Simulation summary

Pt8Cu3Ag in P-4m2 was studied in r2SCAN meta-GGA (remark: doubtful: it includes the strain energy of another functional's geometry), where its energy of mixing from Pt2Ag and Pt2Cu in the Fd-3m structure equals -0.034 meV/atom.